## Al(CH₃)₂(ads) on Ru(101̄1)
rev-vdW-DF2 results
remark: some starts fell apart, so it may be short-lived
shortest bond from adsorbate Al to surface Ru: 2.56 Å
shortest bond from adsorbate C to surface Ru: 2.27 Å
longest Al-C bond length within the adsorbate: 2.22 Å
C-H bond length within the adsorbate: 1.10 Å

## Al(CH₃)F adspecies on the Al termination of RuAl(100)
rev-vdW-DF2 results
shortest bond from adsorbate Al to surface Ru: 2.44 Å
shortest bond from adsorbate Al to surface Al: 2.68 Å
shortest bond from adsorbate F to surface Al: 1.90 Å
Al-C bond length within the adsorbate: 1.96 Å
C-H bond length within the adsorbate: 1.10 Å
Al-F bond length within the adsorbate: 1.84 Å